Computed values

formula, symmetry, case, method, remark, work function [eV]
tetragonal Y3PSb2(1 0 0) surface, #139, 8.4 Å film, r2SCAN, -, 3.77
Fe2Co2Ni, I4mm, "(100) surface, 7.4 Å film", vdW-DF-cx, -, 4.05
monoclinic Sc3In2Te6(0 1 0) surface, #12, 12.3 Å film, r2SCAN, -, 5.11
hexagonal Y3IrNi2Al3(10-10) surface, #189, 18.1 Å film, PBEsol, -, 3.12
Fe2Ge, -, "(10-10)-oriented slab, about 11 Å thick, with Ni for the outermost Fe", HSE12s, doubtful, 4.36
TaRhNiZn, I-4m2, "(100) surface, 7.7 Å film", PBEsol, -, 4.66
orthorhombic Sc6NiGa5(0 1 0) surface, #65, 6.9 Å film, r2SCAN, doubtful: the result may have an error that comes from the set-up or the analysis, 4.23
Sc2SnN, -, "(11-20) film, about 10 Å thick (on the ordered crystal's own axes), with Al for the outermost Sc", PBEsol, -, 4.29
ScAl2, P6/mmm, "(11-20) surface, 13.4 Å film", LDA, -, 4.19
Cs2TlSb, Imm2, "(100) surface, 6.9 Å film", PBEsol, -, 2.38
monoclinic Ta4W4Mo3(1 1 0) surface, #12, 8.9 Å film, r2SCAN+rVV10, -, 4.70
AgCuAl4, P3m1, "(11-20) surface, 7.1 Å film", r2SCAN, doubtful, 4.13